## Al4AuLa (Cmcm, #63)
r2SCAN results
La 5d PDOS per atom integrated over occupied states: 2.6
lanthanum 5d band centre (filled states only, Fermi level at zero): -2.61 eV
La 4f PDOS per atom integrated over occupied states: 0.2
lanthanum 4f band centre (filled states only, Fermi level at zero): -1.52 eV
Au 5d PDOS per atom integrated over occupied states: 9.5
gold 5d band centre (filled states only, Fermi level at zero): -6.54 eV